Calculated properties

At the DFT (r2SCAN) level, CaPd3 (Pm-3m, #221) shows a volume of 17.1 Å³/atom.
According to r²SCAN+rVV10, Ga4SbAs3 (Pmc21) has a volume of 23.9 Å³/atom.